According to DFT (PBEsol), the (010) face of Y<sub>3</sub>Cu<sub>4</sub>Zn<sub>2</sub> [C2/m] (4.3 Å slab) has a WF of 2.93 eV. At the DFT (r2SCAN) level, a neutral interstitial nitrogen atom (N<sub>i</sub>) in RuPtO<sub>4</sub> [P2<sub>1</sub>/c] (24 atoms per supercell) shows a near-Fermi-level density of states (DOS, window half-width ≈ 0.4 eV) of 0.410 states/eV per atom. At the DFT (r2SCAN) level, the (010) face of Ca<sub>4</sub>AuAgN<sub>2</sub> [Amm2] (8.8 Å slab) shows a surface energy σ of 1.18 J/m^2. At the DFT (PBEsol) level, a neutral copper antisite on the zinc site (Cu<sub>Zn</sub>) in PdCuZn<sub>2</sub> [P4/mmm] (32 atoms per supercell) shows a near-Fermi-level density of states (DOS, window half-width ≈ 0.4 eV) of 0.330 states/eV per atom. At the MACE-MPA-0 (machine-learned potential) level, La<sub>3</sub>IrO<sub>7</sub> [Cmcm] shows an E<sub>f</sub> of -2.81 eV per atom. At the DFT (PBEsol) level, an arsenic substitutional on nitrogen (As<sub>N</sub>) (site 3 of 3) in Ga<sub>4</sub>Al<sub>2</sub>N<sub>5</sub>P [R3] (on 1 of 10 sublattice sites) shows a ΔE<sub>sub</sub> of 2.63 eV. According to DFT (r2SCAN), Cd8Mg2SeSTe8 [P1] has a directional harmonic mean hole mass ⟨1/m<sub>h</sub>*⟩⁻¹ of 0.276 m_0 and a ΔE<sub>mix</sub> vs. Cm Cd<sub>4</sub>MgSTe<sub>4</sub> and Cm Cd<sub>4</sub>MgSeTe<sub>4</sub> of 0.136 meV/atom. At the PBEsol+DMFT level, the (10-10) face of HfCrP [P-62m] (22.7 Å slab) shows a calculated band gap of 0.00 eV. According to DFT (r2SCAN), the (10-10) face of Y<sub>3</sub>Rh<sub>2</sub>NiIn<sub>3</sub> [P-62m] (19.3 Å slab) has a surface energy σ of 1.43 J/m^2. According to GFN1-xTB (tight binding), a neutral selenium antisite on the sulfur site (Se<sub>S</sub>) (site 2 of 5) in TiMo<sub>3</sub>S<sub>5</sub>Se<sub>3</sub> [Cm] (24 atoms per supercell) (remark: doubtful: it relaxed to a cell whose proportions differ from the given one's by over 8%) has a near-Fermi-level density of states (DOS, window half-width ≈ 0.4 eV) of 0.431 states/eV per atom. According to DFT (r2SCAN), Be3HgTe4 [P-43m] has an electron band mass of 0.16 m_0. According to DFT (PBEsol), a neutral Zr vacancy in Zr4IrGa [I422] (24-atom cell, from the pure elements) has a ΔE<sub>f</sub> of 3.16 eV.